First-principles data

Iridium-193 Mössbauer spectra of La8RuIrPd2 (space group P2/m) was studied in DFT-r2SCAN, where its iridium quadrupole splitting Δ equals -3.69 mm/s, its iridium electric field gradient (Vzz) equals -21.5 ×10²¹ V/m² and its Ir quadrupolar asymmetry parameter ηQ equals 0.84.
Al2WO6 (space group P4_2/mnm) was studied in r2SCAN + spin-orbit coupling, where its 900 K intrinsic carrier concentration equals 6.2e+14 cm^-3.
LaIrSb (space group I4_1md) was studied in r2SCAN+rVV10, where its Ir quadrupolar coupling constant CQ (absolute value) equals 702 MHz and its maximum iridium nuclear quadrupole resonance (NQR) frequency equals 358 MHz.
Within r2SCAN with HSE06 band edges, La on Ba's site in 2H-BaNiO3 (space group P63/mmc) (in the growth that favours it most) (remark: further charges may be stable) is found to have a formation energy (EF = Eg/2) of 0.28 eV.
Iridium-193 Mössbauer spectra of Ir3InB (space group Pm-3m) was studied in DFT-r2SCAN, where its iridium quadrupole splitting Δ equals -2.07 mm/s, its iridium electric field gradient (Vzz) equals -13.4 ×10²¹ V/m² and its Ir quadrupolar asymmetry parameter ηQ equals 0.00.
NaNd(SO4)2 (space group P-1) (at a temperature of 300 K) was studied in DFT-r2SCAN, where its anharmonic phonon linewidth as a percentage of phonon frequency (weighted by heat capacity) equals 3.6.
Within DFT-r2SCAN, Ba2LaRu3O12 (space group C2/m) is found to have a magnetic moment per atom of 0.00 μB per atom.
Within DFT-r2SCAN, iridium-193 Mössbauer spectra of Ba2IrO4 (space group P2_1/c) is found to have an iridium quadrupole splitting Δ of 6.48 mm/s, an iridium electric field gradient (Vzz) of 41.9 ×10²¹ V/m² and an Ir quadrupolar asymmetry parameter ηQ of 0.12.
IrCu2Zn2 (space group C2/c) was studied in DFT-r2SCAN, where its iridium electric field gradient (Vzz) equals 8.01 ×10²¹ V/m², its Ir quadrupolar asymmetry parameter ηQ equals 0.45, its Ir quadrupolar coupling constant CQ (absolute value) equals 158 MHz and its maximum iridium nuclear quadrupole resonance (NQR) frequency equals 81.6 MHz.
Within DFT-r2SCAN, Na4CrIr3S8 (space group R-3m) is found to have an Ir quadrupolar coupling constant CQ (absolute value) of 168 MHz and a maximum iridium nuclear quadrupole resonance (NQR) frequency of 95.6 MHz.
soluble anhydrite (CaSO4) (space group P6_222) (at a temperature of 600 K) was studied in DFT-r2SCAN, where its κL along c in a single 100 nm grain equals 1.9 W/m·K.
Within r2SCAN+rVV10, trigonal GeO2(10-10) covered by rhombohedral MgPSe3(0001) is found to have a W_sep of 0.19 J m-2, a shortest interatomic distance across the interface of 3.14 Å and an interface dipole of 0.00 eV.
V5Cr4Mn (space group P4/mmm) was studied in r2SCAN + spin-orbit coupling, where its MAE per unit volume equals -0.052 MJ/m³ and its anisotropy energy E_ani equals -0.0041 meV per magnetic atom.
Gold-197 Mössbauer spectra of Pd3AuSn2 (space group Pmc2_1) was studied in DFT-r2SCAN, where its gold quadrupole splitting Δ equals -0.63 mm/s, its gold electric field gradient (Vzz) equals -5.67 ×10²¹ V/m² and its Au quadrupolar asymmetry parameter ηQ equals 0.49.
Within DFT-r2SCAN, the 6H-SiC(0001)–ScCo2 interface is found to have an energy per unit interface area of 1.35 J m-2.
Within DFT-r2SCAN, YAg7F12 (space group P-1) is found to have an electron effective mass at 25° from the normal to the bc plane of 13 m_e and an electron effective mass at 7° from the b axis of 32 m_e.
Within DFT-r2SCAN, ZrIr4Zn2Sn (space group P4/mmm) is found to have an Ir quadrupolar coupling constant CQ (absolute value) of 300 MHz and a maximum iridium nuclear quadrupole resonance (NQR) frequency of 150 MHz.
Within DFT-r2SCAN, iridium-193 Mössbauer spectra of SrIr2Sn2 (space group I4/mmm) is found to have an iridium quadrupole splitting Δ of -0.15 mm/s, an iridium electric field gradient (Vzz) of -0.95 ×10²¹ V/m² and an Ir quadrupolar asymmetry parameter ηQ of 0.00.
Within DFT-r2SCAN, K2Al(SO4)F3 (space group Pbcn) (at 300 K) is found to have an anharmonic phonon linewidth as a percentage of phonon frequency (weighted by heat capacity) of 3.9.
EuOs2P2 (space group I4/mmm) was studied in DFT-r2SCAN, where its Os quadrupolar coupling constant CQ (absolute value) equals 400 MHz, its maximum osmium nuclear quadrupole resonance (NQR) frequency equals 200 MHz and its phosphorus electric field gradient (Vzz) equals 0.36 ×10²¹ V/m².
Within DFT-r2SCAN, ε-VO(PO4) (space group Cc) is found to have a one-dimensional rms displacement of V atoms at 298 K of 0.075 Å, a one-dimensional rms displacement of P atoms at 298 K of 0.070 Å and a one-dimensional rms displacement of O atoms at 298 K of 0.097 Å.
A native barium interstitial in Ba4Ga2O7 (space group P2_1/c) (under the most favorable growth conditions for the defect) was studied in r2SCAN with HSE06 band edges (remark: further charges may be stable), where its formation energy (EF = Eg/2) equals 1.41 eV.
TlAuHfTe3 (space group P21/m) was studied in r2SCAN+rVV10, where its Tl quadrupolar asymmetry parameter ηQ equals 0.28, its gold electric field gradient (Vzz) equals 3.77 ×10²¹ V/m², its Au quadrupolar asymmetry parameter ηQ equals 0.72, its Au quadrupolar coupling constant CQ (absolute value) equals 49.8 MHz and its maximum gold nuclear quadrupole resonance (NQR) frequency equals 27.0 MHz.
Within r2SCAN + spin-orbit coupling, CoPt9Al2 (space group P4/mmm) is found to have an orbital moment per Co atom (M ∥ c) of 0.056 μ_B and a μ_orb of Co (spins ∥ [110]) of 0.055 μ_B.